* gas-phase reaction AlEt2Cl → AlEtCl + Et: a collision-limit estimate on PBE0-D3(BJ) (remark: not checked against measurements) upper-bound log10 k(p→∞) at 200 °C, with k in s⁻¹ -13.1, upper-bound log10 k(p→∞) at 300 °C, with k in s⁻¹ -7.3, upper-bound log10 k(p→∞) at 400 °C, with k in s⁻¹ -3.2
* gas-phase reaction Mg(iPr)2 → Mg(iPr) + iPr: a collision-limit estimate on PBE0-D3(BJ) (remark: not checked against measurements) upper-bound log10 k(p→∞) at 200 °C, with k in s⁻¹ -1.0, upper-bound log10 k(p→∞) at 300 °C, with k in s⁻¹ 2.5, upper-bound log10 k(p→∞) at 400 °C, with k in s⁻¹ 5.0
* gas-phase reaction [WI5]2 → 2 WI5: a collision-limit estimate on ωB97M-V//PBE0-D3(BJ) (remark: not checked against measurements; a ground state's spin is unsure; at the collision or kT/h limit) upper-bound log10 k(p→∞) at 200 °C, with k in s⁻¹ 13.0
* gas-phase reaction Cr(thd)3 → Cr(thd)2 + thd, thd: 2,2,6,6-tetramethyl-3,5-heptanedionato: a collision-limit estimate on ωB97M-V//PBE0-D3(BJ) (remark: not checked against measurements) upper-bound log10 k(p→∞) at 200 °C, with k in s⁻¹ -16.2, upper-bound log10 k(p→∞) at 300 °C, with k in s⁻¹ -9.4, upper-bound log10 k(p→∞) at 400 °C, with k in s⁻¹ -4.7
* gas-phase reaction Ag(hfac)(PEt3) → Ag(hfac) + PEt3, hfac: hexafluoroacetylacetonato: a collision-limit estimate on ωB97M(2)//PBE0-D3(BJ) (remark: not checked against measurements) upper-bound log10 k(p→∞) at 200 °C, with k in s⁻¹ -1.7, upper-bound log10 k(p→∞) at 300 °C, with k in s⁻¹ 1.9, upper-bound log10 k(p→∞) at 400 °C, with k in s⁻¹ 4.5
* gas-phase reaction Si(OMe)3(Me-amd) → Si(OMe)3 + Me-amd, Me-amd: N,N'-dimethylacetamidinato: a collision-limit estimate on ωB97M-V//PBE0-D3(BJ) (remark: not checked against measurements) upper-bound log10 k(p→∞) at 200 °C, with k in s⁻¹ -27.8, upper-bound log10 k(p→∞) at 300 °C, with k in s⁻¹ -19.4, upper-bound log10 k(p→∞) at 400 °C, with k in s⁻¹ -13.4
* gas-phase reaction SnCl3Br → SnCl2Br + Cl: a collision-limit estimate on ωB97M(2)//PBE0-D3(BJ) (remark: not checked against measurements) upper-bound log10 k(p→∞) at 200 °C, with k in s⁻¹ -21.0, upper-bound log10 k(p→∞) at 300 °C, with k in s⁻¹ -14.3, upper-bound log10 k(p→∞) at 400 °C, with k in s⁻¹ -9.6
* gas-phase reaction Pt(CO)4 → Pt(CO)3 + CO: a collision-limit estimate on ωB97M(2)//PBE0-D3(BJ) (remark: not checked against measurements) upper-bound log10 k(p→∞) at 200 °C, with k in s⁻¹ 11.5, upper-bound log10 k(p→∞) at 300 °C, with k in s⁻¹ 12.6
* gas-phase reaction [Sr(NEt2)2]2 → 2 Sr(NEt2)2: a collision-limit estimate on r²SCAN-D4//PBE0-D3(BJ) (remark: not checked against measurements) upper-bound log10 k(p→∞) at 200 °C, with k in s⁻¹ -1.8, upper-bound log10 k(p→∞) at 300 °C, with k in s⁻¹ 2.4, upper-bound log10 k(p→∞) at 400 °C, with k in s⁻¹ 5.2
* the gas-phase reaction W(SiMe3)Cl5 → WCl5 + SiMe3: a collision-limit estimate on CCSD(T)//PBE0-D3(BJ) (remark: not checked against measurements; spin-orbit coupling is treated only roughly) upper-bound log10 k(p→∞) at 200 °C, with k in s⁻¹ 2.7, upper-bound log10 k(p→∞) at 300 °C, with k in s⁻¹ 5.6, upper-bound log10 k(p→∞) at 400 °C, with k in s⁻¹ 7.5
* gas-phase reaction GaF3(NHMe2) → GaF3 + HNMe2: a collision-limit estimate on r²SCAN-D4//PBE0-D3(BJ) (remark: not checked against measurements) upper-bound log10 k(p→∞) at 200 °C, with k in s⁻¹ -1.7, upper-bound log10 k(p→∞) at 300 °C, with k in s⁻¹ 1.8, upper-bound log10 k(p→∞) at 400 °C, with k in s⁻¹ 4.2
* gas-phase reaction WCl5(py) → WCl5 + pyridine, py: pyridine: a collision-limit estimate on ωB97M-V//PBE0-D3(BJ) (remark: not checked against measurements; spin-orbit coupling is treated only roughly) upper-bound log10 k(p→∞) at 200 °C, with k in s⁻¹ 5.2, upper-bound log10 k(p→∞) at 300 °C, with k in s⁻¹ 7.5, upper-bound log10 k(p→∞) at 400 °C, with k in s⁻¹ 9.1
* gas-phase reaction AlEt3(PH3) → AlEt3 + PH3: a collision-limit estimate on PBE0-D3(BJ) (remark: not checked against measurements) upper-bound log10 k(p→∞) at 200 °C, with k in s⁻¹ 11.4, upper-bound log10 k(p→∞) at 300 °C, with k in s⁻¹ 12.4, upper-bound log10 k(p→∞) at 400 °C, with k in s⁻¹ 13.1
* the gas-phase reaction GaCl2(O2CH) → GaCl2 + O2CH: a collision-limit estimate on r²SCAN-D4//PBE0-D3(BJ) (remark: not checked against measurements) upper-bound log10 k(p→∞) at 200 °C, with k in s⁻¹ -24.4, upper-bound log10 k(p→∞) at 300 °C, with k in s⁻¹ -16.7, upper-bound log10 k(p→∞) at 400 °C, with k in s⁻¹ -11.3
* gas-phase reaction Si(iBu)F3 → SiF3 + iBu: a collision-limit estimate on r²SCAN-D4//PBE0-D3(BJ) (remark: not checked against measurements) upper-bound log10 k(p→∞) at 200 °C, with k in s⁻¹ -22.1, upper-bound log10 k(p→∞) at 300 °C, with k in s⁻¹ -14.8, upper-bound log10 k(p→∞) at 400 °C, with k in s⁻¹ -9.6
* the gas-phase reaction InCl3(thf) → InCl3 + THF, thf: tetrahydrofuran: a collision-limit estimate on ωB97M(2)//PBE0-D3(BJ) (remark: not checked against measurements) upper-bound log10 k(p→∞) at 200 °C, with k in s⁻¹ 5.2, upper-bound log10 k(p→∞) at 300 °C, with k in s⁻¹ 7.5, upper-bound log10 k(p→∞) at 400 °C, with k in s⁻¹ 9.0
* gas-phase reaction TeHPh → TeH + Ph: a collision-limit estimate on PBE0-D3(BJ) (remark: not checked against measurements; spin-orbit coupling is treated only roughly) upper-bound log10 k(p→∞) at 200 °C, with k in s⁻¹ -11.3, upper-bound log10 k(p→∞) at 300 °C, with k in s⁻¹ -6.3, upper-bound log10 k(p→∞) at 400 °C, with k in s⁻¹ -2.8
* gas-phase reaction InMe(OH)2 → In(OH)2 + Me: a collision-limit estimate on ωB97M(2)//PBE0-D3(BJ) (remark: not checked against measurements) upper-bound log10 k(p→∞) at 200 °C, with k in s⁻¹ -11.7, upper-bound log10 k(p→∞) at 300 °C, with k in s⁻¹ -6.6, upper-bound log10 k(p→∞) at 400 °C, with k in s⁻¹ -3.0
* the gas-phase reaction WO2I2 → WOI2 + O: a collision-limit estimate on ωB97M-V//PBE0-D3(BJ) (remark: not checked against measurements; unsure, as CCSD(T) disagrees) upper-bound log10 k(p→∞) at 200 °C, with k in s⁻¹ -53.1, upper-bound log10 k(p→∞) at 300 °C, with k in s⁻¹ -40.7, upper-bound log10 k(p→∞) at 400 °C, with k in s⁻¹ -32.0
* gas-phase reaction Ni(EtCp)2 → Ni(EtCp) + EtCp: a collision-limit estimate on r²SCAN-D4//PBE0-D3(BJ) (remark: not checked against measurements) upper-bound log10 k(p→∞) at 200 °C, with k in s⁻¹ -20.3, upper-bound log10 k(p→∞) at 300 °C, with k in s⁻¹ -13.1, upper-bound log10 k(p→∞) at 400 °C, with k in s⁻¹ -8.1
* the gas-phase reaction InCl2(OSiH3) → InCl2 + OSiH3: a collision-limit estimate on CCSD(T)//PBE0-D3(BJ) (remark: not checked against measurements) upper-bound log10 k(p→∞) at 200 °C, with k in s⁻¹ -21.9, upper-bound log10 k(p→∞) at 300 °C, with k in s⁻¹ -14.8, upper-bound log10 k(p→∞) at 400 °C, with k in s⁻¹ -9.9
* gas-phase reaction GaH2(NH2) → GaH(NH2) + H: a collision-limit estimate on ωB97M-V//PBE0-D3(BJ) (remark: not checked against measurements) upper-bound log10 k(p→∞) at 200 °C, with k in s⁻¹ -20.7, upper-bound log10 k(p→∞) at 300 °C, with k in s⁻¹ -14.1, upper-bound log10 k(p→∞) at 400 °C, with k in s⁻¹ -9.5
* gas-phase reaction YEtCl2 → YCl2 + Et: a collision-limit estimate on PBE0-D3(BJ) (remark: not checked against measurements) upper-bound log10 k(p→∞) at 200 °C, with k in s⁻¹ -10.2, upper-bound log10 k(p→∞) at 300 °C, with k in s⁻¹ -5.1, upper-bound log10 k(p→∞) at 400 °C, with k in s⁻¹ -1.5
* gas-phase reaction TiF(OMe)3 → TiF(OMe)2 + OMe: a collision-limit estimate on PBE0-D3(BJ) (remark: not checked against measurements) upper-bound log10 k(p→∞) at 200 °C, with k in s⁻¹ -21.7, upper-bound log10 k(p→∞) at 300 °C, with k in s⁻¹ -14.4, upper-bound log10 k(p→∞) at 400 °C, with k in s⁻¹ -9.2
* gas-phase reaction CF2Cl2 → CF2Cl + Cl: a collision-limit estimate on PBE0-D3(BJ) (remark: not checked against measurements) upper-bound log10 k(p→∞) at 200 °C, with k in s⁻¹ -18.6, upper-bound log10 k(p→∞) at 300 °C, with k in s⁻¹ -12.3, upper-bound log10 k(p→∞) at 400 °C, with k in s⁻¹ -7.9
* gas-phase reaction Ru(iPr-amd)2(CO)2 → Ru(iPr-amd)2(CO) + CO, iPr-amd: N,N'-diisopropylacetamidinato: a collision-limit estimate on PBE0-D3(BJ) (remark: not checked against measurements) upper-bound log10 k(p→∞) at 200 °C, with k in s⁻¹ -3.8, upper-bound log10 k(p→∞) at 300 °C, with k in s⁻¹ 0.2, upper-bound log10 k(p→∞) at 400 °C, with k in s⁻¹ 3.0
* gas-phase reaction LaCp2(NHMe) → LaCp2 + NHMe: a collision-limit estimate on ωB97M(2)//PBE0-D3(BJ) (remark: not checked against measurements) upper-bound log10 k(p→∞) at 200 °C, with k in s⁻¹ -22.1, upper-bound log10 k(p→∞) at 300 °C, with k in s⁻¹ -15.1, upper-bound log10 k(p→∞) at 400 °C, with k in s⁻¹ -10.1
* gas-phase reaction CoCl → Co + Cl: a collision-limit estimate on ωB97M(2)//PBE0-D3(BJ) (remark: not checked against measurements) upper-bound log10 k(p→∞) at 200 °C, with k in s⁻¹ -24.6, upper-bound log10 k(p→∞) at 300 °C, with k in s⁻¹ -17.7, upper-bound log10 k(p→∞) at 400 °C, with k in s⁻¹ -12.8
* gas-phase reaction [BaI2]2 → 2 BaI2: a collision-limit estimate on PBE0-D3(BJ) (remark: not checked against measurements) upper-bound log10 k(p→∞) at 200 °C, with k in s⁻¹ -3.7, upper-bound log10 k(p→∞) at 300 °C, with k in s⁻¹ 0.4, upper-bound log10 k(p→∞) at 400 °C, with k in s⁻¹ 3.4
* the gas-phase reaction SbMe2(NCO) → SbMe2 + NCO: a collision-limit estimate on ωB97M-V//PBE0-D3(BJ) (remark: not checked against measurements) upper-bound log10 k(p→∞) at 200 °C, with k in s⁻¹ -19.3, upper-bound log10 k(p→∞) at 300 °C, with k in s⁻¹ -12.7, upper-bound log10 k(p→∞) at 400 °C, with k in s⁻¹ -8.1
* the gas-phase reaction Zr(OH)3 → Zr(OH)2 + OH: a collision-limit estimate on CCSD(T)//PBE0-D3(BJ) (remark: not checked against measurements; a ground state's spin is unsure) upper-bound log10 k(p→∞) at 200 °C, with k in s⁻¹ -44.4, upper-bound log10 k(p→∞) at 300 °C, with k in s⁻¹ -33.8, upper-bound log10 k(p→∞) at 400 °C, with k in s⁻¹ -26.4
* the gas-phase reaction [CuCl]2 → 2 CuCl: a collision-limit estimate on CCSD(T)//PBE0-D3(BJ) (remark: not checked against measurements) upper-bound log10 k(p→∞) at 200 °C, with k in s⁻¹ -7.9, upper-bound log10 k(p→∞) at 300 °C, with k in s⁻¹ -3.6, upper-bound log10 k(p→∞) at 400 °C, with k in s⁻¹ -0.6